We ran HSE06 on r2SCAN geometries on an O atom (bonded to 2 In and 1 Ga; 2.79 Å from the defect) at an O vacancy (charge +2; the missing O was bonded to 1 In, 1 Ga and 1 Zn; nearest metals Zn at 2.3 Å, In at 2.6 Å, Ga at 2.7 Å, Zn at 3.2 Å and In at 3.4 Å) in InGaZnO$_4$ in the amorphous phase (remark: such values missed their lab check; a learned potential made the glass) and found that its C_Q(¹⁷O) is 5.33 MHz.